First-principles data

Crystal	System	Method	Remark	Result
Pd cluster with 2 atoms on Ta(110)	lowest-energy structure lying parallel to the surface	r2SCAN+rVV10	-	min. d(Pd–Pd), intracluster 2.90 Å; d_min to surface Ta 2.56 Å; net Bader charge of the cluster -1.49 e; sum of the Hirshfeld spin moments of the cluster atoms 0.0 Bohr magnetons; adhesion energy from a single-point free-cluster reference at the supported geometry (positive if bound) 9.89 eV
a-In–Ga–Zn–O with cation ratio In:Ga:Zn = 4:2:3	O atom (bonded to 3 In and 1 Zn; 3.08 Å from the defect) at an O vacancy (charge 0; the missing O was bonded to 4 In; nearest metals In at 2.2 Å, In at 2.2 Å, In at 2.4 Å, In at 2.4 Å and In at 3.1 Å)	r²SCAN	such values missed their lab check; a learned potential made the glass; the sign means little, as η is near 1	¹⁷O C_Q -1.85 MHz; quadrupolar asymmetry parameter η_Q 0.96
gaseous tert-butylhydrazine (tBuNHNH2)	N atom (bonded to 2 H and N), isolated gas-phase molecule	RPBE ΔSCF on r2SCAN+rVV10 geometries	-	E_B(N 1s) (E_vac = 0, calibrated to one experimental line) 405.36 eV; XPS chemical shift of N 1s vs. N bonded to 3 H in NH3(g) -0.16 eV
sapphire (aluminium oxide)	magnesium–hydrogen complex (Mg_Al–H_i), charge -1, spin 1/2, about C3 symmetry, nucleus: Al with 6 O at 1.83 to 2.02 Å, 3.65 Å from the atom with the most spin, mean of 3 alike	DD-PBE0 on HSE06 geometries	this charge is never the stable one; the isotropic part lacks core polarization	²⁷Al isotropic hyperfine coupling constant 2.51 MHz; b(²⁷Al) = (A_∥ − A_iso)/2 0.51 MHz